polar orthorhombic (Pca21) HfO2 with N on 3.12% of the anion sites and compensating vacancies on 1.56% of the O sites, clamped to the polar phase's (001) plane at 0% biaxial strain, in its own lowest orientation, Hf32O61N2 cell by LDA (remark: not checked against measurements) => relative energy with respect to the ferroelectric Pca2_1 film 0.0 meV per formula unit
ReClF₅···TiCl₃F product complex formed by gas-phase ligand exchange between ReF₆ and TiCl₄, doublet state by PBE0-D3(BJ)//ωB97X-D3(BJ) (remark: not checked against measurements; strong spin-orbit coupling is left out) => H − H(separated reactants) at 298 K -26.9 kJ mol⁻¹
amorphous In-Ga mixed oxide with a molar In-to-Ga ratio of 1:1, O atom (bonded to 2 In and 2 Ga; 3.98 Å from the defect) at interstitial H (charge -1; as a hydroxyl; nearest metals Ga at 2.3 Å, In at 2.6 Å, In at 2.7 Å, Ga at 2.7 Å and Ga at 2.7 Å) by LAK on r2SCAN geometries (remark: such values missed their lab check; a learned potential made the glass; metals trap two of the electrons, and in HSE06 such forms are almost never as stable as charge +1; includes a lasting rearrangement of the glass) => oxygen-17 quadrupolar coupling C_Q -1.74 MHz
hydroxyl-covered α-phase Al₂O₃(0001), terminal OH 5.1 nm⁻², bridging OH 5.1 nm⁻², etch step *Al + *OH + HCl(g) + H2O(g) → *Al-Cl + H2O(g) + H2O(g) (HCl turning OH into H2O, with H2O as the proton's relay), 1.37 nm² surface cell by rev-vdW-DF2//r2SCAN+rVV10 (remark: not checked against measurements) => pre-reaction coadsorption energy of the two molecules (negative values indicate binding) -1.23 eV, net energy change from isolated reactants to isolated products -0.22 eV, reaction energy E_rxn (separated reactants to separated products, best of the sites sampled) -0.31 eV, E(adsorbed products) − E(separated reactants) -1.89 eV, energy cost of releasing both volatile products from the surface into the gas phase 1.68 eV
WH₄F₂···AlH₂F product complex formed by gas-phase ligand exchange between WH₃F₃ and AlH₃, multiplicity: singlet by PW6B95-D3(BJ)//ωB97X-D3(BJ) (remark: not checked against measurements) => H − H(separated reactants) at 298 K -260.5 kJ mol⁻¹
β-Si₃N₄(0001) (NH₂: 6.0 nm⁻², NH: 6.0 nm⁻²), band of the antisymmetric N-H stretch of weakly hydrogen-bonded NH2 bonded to Si (5 modes per cell) at the reacting site before the step N-MoF5* + N2H4 → N-MoF4(NHNH2)* + HF (earlier: MoF6 binds at N-H and loses F as HF; one surface proton had also moved), cell area 1.5 nm² by r2SCAN+rVV10 (remark: such values missed their lab check in r2SCAN+rVV10; rough for a hydrogen-bonded group) => anharmonic wavenumber ν̃_anh (Morse approximation) 3450 1/cm
solid Zr(C11H20N3)(iPr-guan)(NMe2)2 (C11H20N3 has SMILES CC(C)(C)n1ccn(C(C)(C)C)c1=[N-]), molecular crystal, space group P212121, Z = 4 per primitive cell, hypothetical packing taken from the Ti analogue by rev-vdW-DF2 (remark: this method missed its lab check on differences between like compounds; this functional's sublimation energies depend on the pseudopotentials) => energy of sublimation in the static-lattice approximation 148.5 kJ mol⁻¹, subl. enthalpy (298 K, ΔE_static − 2RT approximation) 143.5 kJ mol⁻¹, energy cost of breaking up the lattice into free molecules without geometry relaxation 155.6 kJ mol⁻¹, ΔE_intra (crystal conformation → relaxed gas-phase conformation) -7.2 kJ mol⁻¹
nitrogen diffusion from below toward the Ru(101̄0) surface, N coverage 4.3 nm⁻² (3 per cell), least strongly bound atom, lowest-energy site at depth 2.15–4.3 Å → lowest-energy subsurface site at depth ≤ 2.15 Å, others stay on the surface by RPBE + harmonic transition-state theory on rescaled rev-vdW-DF2 geometries and vibrations (remark: not checked against measurements) => rate constant at 200 °C expressed as log₁₀(k/s⁻¹) -0.2, rate constant at 300 °C expressed as log₁₀(k/s⁻¹) 2.1, rate constant at 400 °C expressed as log₁₀(k/s⁻¹) 3.7
tungsten disilicide, (4 3 -1) surface, C11b structure, unreconstructed, vicinal to (110), third lowest-energy step-edge termination in PBEsol at chemical potentials midway between the elemental limits, least-coordinated atom W (5 neighbours), 1 Si atom per period short of bulk and terraces by r2SCAN+rVV10 on rescaled PBEsol geometries (remark: not checked against measurements) => WF 4.1 eV
H-saturated Si(100)-2×1 (two H per dimer, one on each Si), band of the bend of SiH bonded to three Si (10 modes per cell) at the reacting site before the step Si-H* + MoOCl4 → Si-MoOCl3* + HCl, cell area 1.2 nm² by PBEsol (remark: not checked against measurements; rough, from few k-points) => in-plane IR intensity per cell (x + y) 2900 km/mol
extra Sn atom in hydrogenated amorphous silicon carbide (SiC:H) with 42% H, in the 0 charge state, mean over the most stable site of each cell by r2SCAN+rVV10 on r2SCAN geometries (remark: not checked against measurements; the glass is a bond-switching model) => heat of solution relative to bulk Sn 1.65 eV, E_sol (ref. free Sn atom) -1.74 eV
a 5-atom Sn cluster on monolayer h-BN, lowest heaped or upright form by r2SCAN+rVV10 => d_min(Sn-Sn) in the cluster 2.81 Å, d_min(N_surf) 3.46 Å, q_B(cluster) 0.05 e, net Hirshfeld spin moment of the cluster 0.0 μB, cluster/support interaction energy with the isolated cluster kept at its adsorbed geometry (positive for attraction) 0.56 eV
layered hexagonal (held flat) Al0.75Sc0.25N with Ca on 8.33% of the cation sites and Ti on 8.33% of the cation sites, stress-free, one quasi-random Al28Sc12Ti4Ca4N48 cell by PBEsol (remark: not checked against measurements) => ΔE relative to wurtzite 46.5 meV per formula unit
amorphous Ga-Zn mixed oxide with a molar Ga-to-Zn ratio of 1:2, Zn atom (bonded to 4 O; 3.83 Å from the defect) at an O vacancy holding one H (charge +1; as H on metal; the missing O was bonded to 3 Ga; nearest metals Ga at 1.8 Å, Ga at 1.9 Å, Ga at 2.5 Å, Zn at 3.4 Å and Zn at 3.6 Å) by r2SCAN (remark: not checked against measurements; a learned potential made the glass; includes a lasting rearrangement of the glass; without the cell's charged background, about 0.2 eV higher per unit of positive charge; with the core hole its sign may differ) => Zn 1s XPS binding energy shift (initial-state approximation) referenced to the mean of all Zn sites in the defect-free film 0.08 eV, initial-state contribution to the Zn 1s binding energy shift, referenced to the same atom with no defect present -0.10 eV
hydroxyl-covered monoclinic HfO₂(1̄11) with OH densities of 2.3 nm⁻² (terminal) and 2.3 nm⁻² (bridging), surface O atom (bonded to H and Hf, and to Ta of the adsorbate; donating an H bond to O; 0.3 Å above the adsorbate-free surface's top heavy atom) beside intact adsorbed TaF5, coverage = 0.76/nm2 by r2SCAN+rVV10 (remark: partly dissociated, with a bond stretched by over 18%; a bond of the surface opens) => d_O-H 0.99 Å, d_O-Hf 2.21 Å, O–Ta bond length to the adsorbate 2.01 Å, H···O distance as donor D in D–H···O 1.77 Å
4H-SiC(0001), with one OH on each top Si atom, band of the symmetric N-C stretch of CH3 bonded to N (3 modes per cell) at the reacting site after the step O-H* + Hf(NMe2)4 → O-Hf(NMe2)3* + HNMe2, 1.0 nm² cell by r2SCAN+rVV10 (remark: an idealized termination; the product may have lower forms) => harmonic wavenumber of the lowest mode in the band 940 1/cm, maximum harmonic wavenumber among the band's modes 971 1/cm